Calculated properties

r²SCAN+rVV10 run on InF3 surface with (01-12) orientation, reaction In* + pyridine(g) → In(py)* (py = pyridine) at a top In atom (originally bonded to 6 F), 1.17 nm^2 surface supercell (remark: not checked against measurements) finished: ΔE of ligand uptake = -1.24 eV
DFT (r2SCAN) run on amorphous indium gallium zinc oxide with an atomic ratio of In:Ga:Zn = 1:1:4, O atom (of a hydroxyl; neighbours Zn at 2.02 Å (which has 4 O), Zn at 2.09 Å (4 O), In at 2.27 Å (5 O); H at 0.982 Å; 0.98 Å from the defect) at an O vacancy holding two H (charge +2; as one H on metal and a hydroxyl; the missing O was bonded to 1 In and 3 Zn; nearest metals Zn at 1.9 Å, Zn at 2.0 Å, Zn at 2.4 Å, In at 2.6 Å and Ga at 3.1 Å) (remark: not checked against measurements; a learned potential made the glass; without the cell's charged background, about 0.2 eV higher per unit of positive charge; with the core hole its sign may differ) finished: initial-state O 1s core-level shift (CLS) from the mean O binding energy in the defect-free film = 0.77 eV, defect-induced initial-state shift in the O 1s binding energy of the same atom = 1.12 eV
optB88-vdW//rev-vdW-DF2 run on decomposition of adsorbed SiBr3CH3 to adsorbed SiBr3 and adsorbed CH3 on the W(110) surface (remark: not checked against measurements) finished: reaction energy E_rxn, non-interacting separate adsorbates = -1.58 eV
r²SCAN with HSE06 band edges + a polaron self-interaction correction run on bixbyite indium oxide in Ia-3, Al_{In}, Wyckoff 8a site, 6-fold coordinated by O, mean neighbour distance 2.18 Å (remark: a charge may not be stable) finished: zero-phonon line for electron capture in charge state +1 = 2.06 eV, Franck–Condon shift for electron capture at charge +1 = 0.80 eV, ⟨ħω⟩ (e⁻ capture, initial q = +1) = 51 meV, lower limit on the Huang–Rhys factor for electron capture by a center of charge +1 = 15.5, classical barrier for nonradiative electron capture in the +1 charge state = 0.49 eV, 300 K emission peak width (FWHM) for capture of a CBM electron by the +1 charge state = 0.55 eV
RPBE ΔSCF on r²SCAN+rVV10 geometries run on pristine RuAl (110) facet, C atom (in C12H13Ru; bonded to H and 2 C, and to Ru of the surface; one of 2 alike) of reacted (benzene)(1,3-cyclohexadiene)ruthenium (split into C12H13Ru (on Al and Ru) and H (on Ru)), areal coverage of 1.00 per square nanometer (remark: its lab check passed, but had no case like this; other products may be lower) finished: binding energy E_b of the carbon 1s level with respect to the Fermi energy after calibration to one experimental line = 284.24 eV
scalar-relativistic r²SCAN run on isolated neutral N–Ca atom pair, lowest unrestricted SCF solution located finished: expectation value of the S² operator with the atoms 0.1 Å apart = 3.75, expectation value of the S² operator with the atoms 0.125 Å apart = 3.75, expectation value of the S² operator with the atoms 0.15 Å apart = 3.75, expectation value of the S² operator with the atoms 0.2 Å apart = 3.75, expectation value of the S² operator with the atoms 0.25 Å apart = 3.75, expectation value of the S² operator with the atoms 0.3 Å apart = 0.75
HSE06 on r²SCAN geometries run on amorphous indium gallium zinc oxide with an atomic ratio of In:Ga:Zn = 1:3:2, Ga atom (neighbours O at 1.82, 1.83 and 1.86 Å; nearest metal Ga at 3.03 Å; 1.84 Å from the defect) with the most spin in its sphere at an O vacancy (charge +1; the missing O was bonded to 3 Ga; nearest metals Ga at 1.7 Å, Ga at 1.8 Å, Ga at 1.9 Å, Zn at 3.5 Å and Zn at 3.5 Å) (remark: not checked against measurements; a learned potential made the glass; this method's Ga and In couplings were 30 to 70% too small in two measured radicals; the isotropic part lacks core polarization; this form is never the stable one in HSE06) finished: isotropic ⁶⁹Ga hyperfine interaction A_iso = 1034 MHz, ⁶⁹Ga principal HFCC (smallest in magnitude) = 973 MHz, principal ⁶⁹Ga hyperfine coupling constant of intermediate magnitude = 974 MHz, largest-magnitude principal value of the ⁶⁹Ga hyperfine tensor = 1155 MHz
hybrid DFT (HSE06) run on Si vacancy near the heterointerface of Si0.75Ge0.25 coherently grown on Si(001), 4.8 Å into the Si from interface 1, Si coordination 4 (remark: one site in one model; this method missed its lab check) finished: effective Hubbard correlation energy U of the defect at charge +1 = 0.08 eV, effective Hubbard correlation energy U of the defect at charge 0 = 0.57 eV, effective Hubbard correlation energy U of the defect at charge -1 = 0.14 eV
harmonic transition-state theory on rev-vdW-DF2 run on dissociation of MoO(NH2)(OH)* into MoO(NH2)* and OH* on Mo/N-terminated β-Mo2N(001) (remark: this method missed its lab check on barriers) finished: log₁₀ of the forward rate constant k_f (s⁻¹) at 200 °C = 9.0, log₁₀ of the forward rate constant k_f (s⁻¹) at 300 °C = 9.8, log₁₀ of the forward rate constant k_f (s⁻¹) at 400 °C = 10.3, log10 of the backward rate constant in site⁻¹ s⁻¹ at 300 °C and unit coverages = 9.8
r²SCAN+rVV10//rev-vdW-DF2 run on reaction Ni(dmap)2* → Ni(CH3N(CH3)CH2C(CH3)O)(dmap)* + H* on Si-terminated NiSi2(111), dmap: 1-dimethylamino-2-propoxide (remark: the same calculation in rev-vdW-DF2 missed its lab check; only an estimate, as no saddle converged) finished: forward activation barrier from the adsorbed reactant = 0.41 eV, E_TS relative to the gas-phase reactant = -1.31 eV
r²SCAN+rVV10//rev-vdW-DF2 run on elementary step Ti(NH2)Br2* + H* → Ti(NH2)Br* + HBr* on N/Ti-terminated TiN(100) (remark: the same calculation in rev-vdW-DF2 missed its lab check; the saddle is only one stage's, and another may be higher; freeing the products takes more than this barrier; DFT didn't follow the whole path; a reactant or product has no intact minimum) finished: activation barrier with respect to the separately adsorbed reactants = 2.30 eV
rev-vdW-DF2 run on stepped Ru(10-15) with one Ru atom at a depth of 3.9 Å replaced by Sb finished: height of the antimony atom over the uppermost atoms of the pristine surface = -3.83 Å, shift of Sb from its lattice site = 0.06 Å, Sb–Ru NN distance = 2.71 Å, partial charge on Sb from Bader analysis = 0.47 e, largest host-lattice atomic displacement u_max = 0.15 Å
r²SCAN+rVV10 run on LaAlO3 crystallized in a perovskite lattice, (001) film at +3% biaxial strain, space group Imma, pseudocubic axes a ≤ b (remark: not checked against measurements; from finite fields, so perhaps 2-3% low) finished: optical dielectric constant along the a axis = 4.43, relative permittivity at optical frequencies for E ∥ b = 4.42, optical-frequency dielectric constant for E ∥ c = 4.29
PBE0-D3(BJ)//ωB97X-D3(BJ) run on gas-phase silylation CoCp(CO)2 + SiH4 → Co(SiH3)(CO)2 + CpH (remark: not checked against measurements; the saddle lies below the separated products) finished: enthalpy of activation at 298 K (triplet pathway, from separated reactants) = 143.8 kJ/mol
HSE06 ΔSCF on r²SCAN geometries run on 2H-aluminum nitride, Al_{i}, charge +3, atom: Al with 5 N at 1.82 to 2.15 Å and 5 Al at 2.39 to 2.50 Å, part of the defect (remark: such values missed their lab check, which had only other elements) finished: change in aluminum 2p binding energy from its perfect-crystal value = 2.96 eV
r²SCAN on r²SCAN+rVV10 geometries run on vacuum-separated ZrO2 (101) slab containing 7 cation planes and constructed from the non-centrosymmetric orthorhombic structure (space group Pca2_1), polar axis: c, adsorbates: none (remark: not checked against measurements) finished: parent-crystal ΔE vs. bulk monoclinic (P21/c) = 50.0 meV per cation
r²SCAN with semicore states run on a-InGaZnO4 obtained at a quenching rate of 270 K ps⁻¹, Zn atom (bonded to 4 O at 1.99 to 2.05 Å), defect-free, melt-quenched sample 4 (remark: such values missed their lab check; a learned potential made the glass) finished: ⁶⁷Zn NMR quadrupolar coupling parameter C_Q = 24.2 MHz
RPBE//rev-vdW-DF2 run on decomposition of adsorbed CHCO to adsorbed CH and adsorbed CO on the Mo(321) surface (remark: the saddle has no imaginary mode on a rigid slab) finished: forward activation barrier from the adsorbed reactant = 0.80 eV
r²SCAN+rVV10 run on a-TiO2 with a surface OH coverage of 4.1 per nm², reaction [C6H5N]H* + Ru(EtCp)2 → [C6H5N]Ru(EtCp)* + EtCpH (Ru(EtCp)2 = bis(ethylcyclopentadienyl)ruthenium) at a full inhibitor layer of aniline (bound by aniline + OH* → C6H6N* + H2O; 2.7 per nm²), simulation cell cross-section 1.46 nm² (remark: not checked against measurements; one patch of a glass that a learned potential made; the separated products may be too high) finished: reaction energy from the separated reactants to the separated products = 1.37 eV
r²SCAN on r²SCAN+rVV10 geometries run on amorphous SiO2 surface at a coverage of 4.1 Si-CH3 groups per nm², C atom (in C2H6Ga; bonded to 3 H and Ga; one of 2 alike) of reacted GaMe3 (split into C2H6Ga (on O) and CH3 (on Si)), areal coverage of 0.69 per square nanometer (remark: one small patch, and a learned potential made the glass; other products may be lower) finished: Bader charge on C in the ground state = -0.40 e, Bader charge of C with the core hole (hole charge included) = -1.23 e, ΔN_Bader of the adsorbate (core-hole state minus ground state, overestimates charge transfer) = 0.14, spread of the C 1s initial-state shifts across like atoms (highest minus lowest) = 0.11 eV
ωB97M-V//ωB97X-D3(BJ) run on gaseous Mg(OEt)⁺, cation of: ethoxomagnesium finished: 2S+1 (ground state) = 1
rev-vdW-DF2 with spin-orbit coupling run on single-layer SnS2 stacked on polar single-layer Ga2S3 with the α-In2Se3 structure, 1×1 stacked on 1×1, lattice mismatch accommodated by straining the polar layer, polarized away from SnS2 with its sixfold-coordinated side in contact (remark: not checked against measurements) finished: E_v relative to the top-surface vacuum level (maximum at k = 0.28 × ΓM from Γ) = -6.937 eV, layer-resolved VBM weight (layer 1, numbered bottom to top) = 10 %, layer-resolved VBM weight (layer 2, numbered bottom to top) = 90 %, energy of the conduction band bottom at the zone centre with the top-side vacuum level set to zero = -5.542 eV, fraction of the CBM state localized on layer 1 from the bottom = 94 %, fraction of the CBM state localized on layer 2 from the bottom = 6 %
r²SCAN-D4/SMD//B3LYP-D4 run on reaction HCl + SiH(OSiH3)3 → H2 + SiCl(OSiH3)3 in aqueous solution, solutes in molecular (undissociated) form, 1 M in pure water, implicit solvation only (remark: checked against only a few measurements) finished: free energy of reaction ΔG_r (T = 25 °C) = -82.1 kJ/mol
ωB97M(2)//PBE0-D3(BJ) run on the gas-phase reaction SiMe3(GeH3) → SiMe3 + GeH3 finished: bond dissociation enthalpy at 298 K = 319.7 kJ/mol
PBEsol on r²SCAN geometries run on Ir at an Ta site in a-Ta39Al14N47, avg. over sites (remark: not checked against measurements; a learned potential made the glass) finished: substitutional defect formation energy (bulk Ir and bulk Ta reservoirs) = 2.35 eV
harmonic transition-state theory on r²SCAN+rVV10//rev-vdW-DF2 run on dissociation of adsorbed CH2NH into adsorbed CH2 and NH on the Si-terminated NbSi2(10-12) surface (remark: the same calculation in rev-vdW-DF2 missed its lab check on barriers; the surface itself rearranges) finished: log₁₀ of the forward rate constant k_f (s⁻¹) at 200 °C = 3.4, log₁₀ of the forward rate constant k_f (s⁻¹) at 300 °C = 5.2, log₁₀ of the forward rate constant k_f (s⁻¹) at 400 °C = 6.4, log10 of the backward rate constant in site⁻¹ s⁻¹ at 300 °C and unit coverages = -6.0, reactive sticking coefficient at 300 °C (log10) = 0.0
harmonic transition-state theory on RPBE//rev-vdW-DF2 run on the reaction Ir(EtCp)(chd)* + H* → Ir(chd)* + EtCpH* on Ir(111), EtCpH: 1-ethylcyclopentadiene, chd: 1,3-cyclohexadiene (remark: the path may rise further; only an estimate, as no saddle converged) finished: 200 °C forward rate constant per site at unit coverages, log10(k/s⁻¹) = 0.3, 300 °C forward rate constant per site at unit coverages, log10(k/s⁻¹) = 2.5, 400 °C forward rate constant per site at unit coverages, log10(k/s⁻¹) = 4.1, log10 of the backward rate constant in site⁻¹ s⁻¹ at 300 °C and unit coverages = -12.9
DFT (r2SCAN) run on wurtzite zinc oxide in P6_3mc, Mg_{Zn}–H_{i} center, charge +1, Cs symmetry, local vibrational mode: the 7th highest of 7 found about its light atoms, in a phonon gap finished: KE(defect Mg)/KE(mode) = 0.33, kinetic energy distribution (KED) fraction for one zinc atom in the vicinity of the defect = 0.08, modal KE fraction (O neighbour, 0.97 Å from defect H) = 0.07, modal KE fraction (O neighbour, 1.96 Å from defect Mg) = 0.07, fraction of the mode's kinetic energy on an O atom 1.94 Å from the defect's Mg (larger fraction of 2 such atoms) = 0.04, fraction of the mode's kinetic energy on an O atom 1.94 Å from the defect's Mg (smaller fraction of 2 such atoms) = 0.03
rev-vdW-DF2 run on the reaction CH2CHC(O)CHCHCHC* + O* → CH2CHC(O)CHCCHC* + OH* on Rh(111) (remark: not checked against measurements) finished: reaction energy E_rxn, non-interacting separate adsorbates = 0.36 eV
transition-state theory on ωB97M(2)//PBE0-D3(BJ) run on the gas-phase reaction SiH3(NiPr2) → SiH3(NHiPr) + propene (remark: not checked against measurements) finished: log10 of the HPL rate constant k∞ in s⁻¹ at 200 °C = -18.8, log10 of the HPL rate constant k∞ in s⁻¹ at 300 °C = -13.1, log10 of the HPL rate constant k∞ in s⁻¹ at 400 °C = -9.1
r²SCAN+rVV10 run on HfO2 in space group Pca2₁ (No. 29), (011) layer strained biaxially by -3%, no domain walls, long axis as 1 and polarization direction as 3, fluorite taken as the nonpolar reference finished: clamped-ion piezoelectric stress constant e33 = 0.64 C/m2, internal-strain contribution to the piezoelectric constant e33 = -2.25 C/m2, clamped-ion elastic stiffness C33 = 491 GPa
PBEsol + transition-state theory with r²SCAN vibrations run on ZrSi in Cmcm, 0.2 at.% excess Si (remark: the same calculation in r2SCAN missed its lab check on diffusion in compounds; a lower path may exist) finished: diffusion activation energy Q in the a direction at 300 °C for net transport of entire formula units (not tracer diffusion) = 4.42 eV, log10[D_f.u. (cm² s⁻¹)] for net mass transport, not tracer diffusion, at 100 °C, ∥ a = -61.0, log10[D_f.u. (cm² s⁻¹)] for net mass transport, not tracer diffusion, at 300 °C, ∥ a = -40.2, log10[D_f.u. (cm² s⁻¹)] for net mass transport, not tracer diffusion, at 400 °C, ∥ a = -34.4